DFT results

LAK predicts that a Ti vacancy in a stack of monoclinic HfO2(010) between TiN(001) electrodes with 7.5 more O per nm² (topmost electrode plane facing the oxide at interface 1, 5 N + 1 O ligands, Ns = 9.4×10¹³ cm⁻²) (remark: one site in one model; includes another atom's leaving its site; includes a wider rearrangement of the stack; not checked against measurements) has a ΔHf at the metal electrode's Fermi level, hcp Ti reference of 3.70 eV.